We ran r²SCAN on zirconium disilicide (ZrSi<sub>2</sub>) (Cmcm) and found that its phonon energy below which half of the resistivity at 77 K lies is 22 meV.